Computed values

NiPt2 (space group P21/c)
functional: r2SCAN
field gradient Vzz (Ni): 2.24 ×10²¹ V/m²
field gradient's asymmetry (Ni): 0.68
quadrupole coupling size (Ni): 8.76 MHz
highest NQR line (Ni): 4.70 MHz

PaScBa₂S₆ (space group P2₁/c)
functional: r2SCAN+rVV10
field gradient Vzz (Ba): -4.08 ×10²¹ V/m²
field gradient's asymmetry (Ba): 0.84
quadrupole coupling size (Ba): 23.3 MHz
highest NQR line (Ba): 13.0 MHz
field gradient Vzz (Sc): 0.36 ×10²¹ V/m²
field gradient's asymmetry (Sc): 0.16

CuCrN₄H₁₂O₄ (space group C2/c)
functional: r2SCAN+U+rVV10
field gradient Vzz (Cu): -8.89 ×10²¹ V/m²
field gradient's asymmetry (Cu): 0.01
quadrupole coupling size (Cu): 47.3 MHz
highest NQR line (Cu): 23.6 MHz
field gradient Vzz (Cr): -0.55 ×10²¹ V/m²
field gradient's asymmetry (Cr): 0.67

TiCoCuS₄ (space group Imma)
functional: r2SCAN
field gradient Vzz (Cu): -2.28 ×10²¹ V/m²
field gradient's asymmetry (Cu): 0.83
quadrupole coupling size (Cu): 12.1 MHz
highest NQR line (Cu): 6.71 MHz
field gradient Vzz (Co): -0.73 ×10²¹ V/m²
field gradient's asymmetry (Co): 0.19

PbSiF₆ (space group R3̄m)
functional: r2SCAN
field gradient Vzz (Pb): -3.12 ×10²¹ V/m²
field gradient's asymmetry (Pb): 0.00
field gradient Vzz (Si): -0.27 ×10²¹ V/m²
field gradient's asymmetry (Si): 0.00
field gradient Vzz (F): 11.8 ×10²¹ V/m²
field gradient's asymmetry (F): 0.47

Ag₃CeBr₂Cl₆ (space group C2/m)
functional: r2SCAN+rVV10
field gradient Vzz (Br): -31.3 ×10²¹ V/m²
field gradient's asymmetry (Br): 0.88
quadrupole coupling size (Br): 233 MHz
highest NQR line (Br): 131 MHz

Ni₂Lu₃Ge₃ (space group Cmcm)
functional: r2SCAN
field gradient Vzz (Ni): 2.85 ×10²¹ V/m²
field gradient's asymmetry (Ni): 0.78
quadrupole coupling size (Ni): 11.2 MHz
highest NQR line (Ni): 6.14 MHz

In₂BiLiCl₆ (space group P2₁/c)
functional: r2SCAN+rVV10
field gradient Vzz (Li): -0.011 ×10²¹ V/m²
field gradient's asymmetry (Li): 0.97
quadrupole coupling size (Li): 0.011 MHz
highest NQR line (Li): 0.006 MHz
field gradient Vzz (Bi): 1.97 ×10²¹ V/m²
field gradient's asymmetry (Bi): 0.37